Q: What does DFT (PBE) give for Mn2Ni4InSb in R-3m (+0.5% biaxial strain in the (0001) plane)?
A: The strain normal to the (0001) plane is -0.342 %.

Task: estimate the DFT (PBEsol) result for CdZn₂S₃ in P3m1 (biaxially strained by +0.8% in the (0001) plane).
Answer: strain normal to the (0001) plane -0.572 %

Task: estimate the PBE+D3(BJ) result for NbWMo₂Se₈ in P3m1 (biaxially strained by -2% in the (0001) plane).
Answer: strain normal to the (0001) plane 0.841 %

Q: What does DFT (PBEsol) give for In₅Ga₂PAs₆ in R3m (biaxially strained by +0.75% in the (0001) plane)?
A: The strain normal to the (0001) plane is -0.426 %.

Task: estimate the r2SCAN meta-GGA result for calcite-type gallium orthoborate (biaxially strained by -2.4% in the (0001) plane).
Answer: strain normal to the (0001) plane 1.954 %

Q: What does PBE+D3(BJ) give for SnPtS₄ in P3̄m1 (biaxially strained by +2.25% in the (0001) plane)?
A: The strain normal to the (0001) plane is -3.567 %.

Task: estimate the DFT (PBE) result for Ba₃SrNb₂O₉ in P3̄m1 (biaxially strained by -1.5% in the (0001) plane).
Answer: strain normal to the (0001) plane 1.674 %

Q: What does r²SCAN+D3(BJ) give for NbMoSe₃Te in P3m1 (biaxially strained by +1% in the (0001) plane)?
A: The strain normal to the (0001) plane is -0.366 %.